Computed values

At the DFT (r2SCAN) level, the (102) surface of Re-Fe compound Re$_3$Fe (space group I4/mmm, No. 139) shows a surface energy of 3.19 J/m².
At the r2SCAN+rVV10 level, the (101) surface of bismuth indium sulfide Bi$_4$InS$_7$ (space group Cm, No. 8) shows a surface energy of 0.29 J/m².
According to DFT (r2SCAN), the (01$\bar{1}$3) surface of lithium strontium palladium arsenide LiSrPd$_2$As$_2$ (space group P$\bar{3}$m1, No. 164) has a surface energy of 0.74 J/m².
According to DFT (r2SCAN), the (110) surface of IrB2 (space group C2/m) has a surface energy of 0.97 J/m².
According to DFT (r2SCAN), the (310) surface of barium magnesium oxide BaMg$_2$O$_3$ (space group Cmc2$_1$, No. 36) has a surface energy of 1.10 J/m².
According to DFT (r2SCAN), the (0001) surface of Na-Cu-Al compound Na$_2$CuAl$_2$ (space group R$\bar{3}$m, No. 166) has a surface energy of 0.19 J/m².
According to DFT (r2SCAN), the Ta$_4$SiC$_2$(131) surface (space group Cmcm, No. 63) has a surface energy of 2.30 J/m².
At the DFT (r2SCAN) level, the (110) surface of CaIrGa3 (space group Pm-3m) shows a surface energy of 1.13 J/m².
At the r2SCAN+rVV10 level, the (103) surface of holmium tin selenide Ho$_3$SnSe$_2$ (space group Immm, No. 71) shows a surface energy of 0.77 J/m².
According to r2SCAN+rVV10, the (211) surface of Ag2CuGeSe4 (space group I-42m) (remark: perhaps lowered by a distortion) has a surface energy of 0.51 J/m².
According to r2SCAN+rVV10, the (310) surface of CaCd2Se2S (space group Cmc21) (remark: perhaps lowered by a distortion) has a surface energy of 0.43 J/m².
At the DFT (r2SCAN) level, the (111) surface of La7BiTa8O8N16 (space group Fmm2) (remark: may be polar) shows a surface energy of 1.53 J/m².